DFT results

Calculations on an O atom (bonded to 3 Ga at 1.85 to 1.95 Å) in amorphous InGaZnO_x (In/Ga/Zn molar ratio 2/3/1) (melt-quench model no. 8, without defects) with r2SCAN with semicore states (remark: such values missed their lab check; a learned potential made the glass) yield a NQCC C_Q for ¹⁷O of 6.38 MHz. Calculations on an O atom (bonded to 1 In, 2 Ga and 1 Zn; 3.08 Å from the defect) at an O vacancy (charge 0; the missing O was bonded to 1 In and 3 Ga; nearest metals Ga at 1.5 Å, Ga at 2.0 Å, Ga at 2.4 Å, In at 2.5 Å and Ga at 3.2 Å) in amorphous In-Ga-Zn oxide (In:Ga:Zn = 1:4:1) with DFT-r2SCAN (remark: such values missed their lab check; a learned potential made the glass) yield a NQCC C_Q for ¹⁷O of 2.83 MHz and an EFG tensor asymmetry of 0.74. Calculations on an O atom (bonded to 4 Ga at 1.90 to 2.13 Å) in amorphous InGaO_x (In/Ga = 1/5) (melt-quench model no. 5, without defects) with r2SCAN with semicore states (remark: such values missed their lab check; a learned potential made the glass) yield a NQCC C_Q for ¹⁷O of -2.81 MHz. With LAK on r2SCAN geometries, we obtain for an O atom (bonded to 3 Ga at 1.83 to 1.96 Å) in amorphous GaZnO_x (Ga/Zn = 2/1) (melt-quench model no. 7, without defects) (remark: such values missed their lab check; a learned potential made the glass) a NQCC C_Q for ¹⁷O of 3.65 MHz.